scalar-relativistic r2SCAN run on Os–Tl pair (neutral atoms, isolated), lowest state found, V(r)/(Z_1Z_2e²/4πε_0r) (remark: not checked against measurements; lacks spin-orbit coupling, which matters here) finished: screening function φ(1.2 Å) = 0.00197, screening function φ(1.3 Å) = 0.00139, screening function φ(1.4 Å) = 0.000984, screening function φ(1.5 Å) = 0.000690, screening function φ(1.6 Å) = 0.000474, screening function φ(1.8 Å) = 0.000206
scalar-relativistic r2SCAN run on Tc–Re pair (neutral atoms, isolated), lowest state found, V(r)/(Z_1Z_2e²/4πε_0r) (remark: not checked against measurements) finished: screening function φ(0.8 Å) = 0.0110, screening function φ(0.9 Å) = 0.00728, screening function φ(1 Å) = 0.00478